formula & case & functional & remark & ¹¹⁵In quadrupolar coupling constant C_Q [MHz] \\
\hline
underdense amorphous InGaZnO$_{4}$ of density 4.75 g/cm³ & In atom (bonded to 5 O; 3.10 Å from the defect) at interstitial H (charge -1; as H on metal; nearest metals Zn at 1.6 Å, In at 2.5 Å, Zn at 2.7 Å, Zn at 3.0 Å and In at 3.1 Å) & LAK on r2SCAN geometries & such values missed their lab check, which had only other elements; a learned potential made the glass; usually not the lowest form at this charge; includes a lasting rearrangement of the glass & -147 \\